PET-OMAD-S (machine-learned potential) run on orthorhombic Mo-Ag compound MoAg (Cmmm, orthorhombic) (remark: without LO-TO splitting) finished: highest-frequency Γ mode without LO–TO splitting = 211 cm⁻¹
PBE+U run on hexagonal magnesium iron gallium oxide (Mg4FeGaO7) (P63/mmc, hexagonal) finished: lattice constant a = 3.275 Å, c lattice constant = 32.60 Å
r²SCAN run on hexagonal indium aluminum nitride (InAl3N4) (P-6m2, hexagonal) finished: conduction-band effective mass = 0.24 m_e
GFN1-xTB (tight binding) run on hexagonal molybdenum niobium sulfide (MoNbS4) (P-6m2, hexagonal) finished: density of states within about 0.2 eV of the Fermi energy = 0.743 states/eV per atom
GGA-PBEsol run on monoclinic KLaSiS4 (P21/m, monoclinic), -1.5% uniaxial strain along [100] finished: conduction-band effective mass = 1.35 m_e
GGA-PBEsol run on hexagonal scandium gold silicide (ScAuSi) (P-6m2, hexagonal), -1% biaxial strain in the (0001) plane (remark: doubtful: the average over energy may be far from the value at the Fermi level itself, and can even change the other way) finished: density of states within about 0.2 eV of the Fermi energy = 0.374 states/eV per atom
GGA-PBE run on tetragonal Lu4Sb2O (I4/mmm, tetragonal) finished: volume per atom = 23.0 Å³ per atom
GGA-PBEsol run on Y4Sc2InGaN8 (Cm), -1.2% biaxial strain in the (001) plane finished: longest center-to-vertex distance in the Ga coordination polyhedron = 2.254 Å, perpendicular strain ε⊥ along the (001) normal = 0.722 %